Simulation summary

According to r2SCAN+rVV10, the band of the rock of CH3 bonded to In (mixed with the motion of the slab's own bonds; 3 modes per cell) at the reacting site after the step O-SiMe3* + InMe3 → O-InMe2* + SiMe4 (earlier: SiMe3(NMe2) binds at O-H and loses NMe2 as HNMe2) on (101)-oriented alpha-cristobalite SiO2 with 4.9 Q3 Si-OH surface sites per nm² (1.6 nm² surface cell) (remark: such values missed their lab check in r2SCAN+rVV10; the product may have lower forms; less sure, as it couples to atoms that were held) has a harmonic wavenumber of the band's lowest mode of 717 cm-1, a harmonic wavenumber of the band's highest mode of 751 cm-1, a harmonic wavenumber (as seen by a field normal to the surface) of 746 cm-1 and a harmonic wavenumber (as seen by a field parallel to the surface) of 731 cm-1.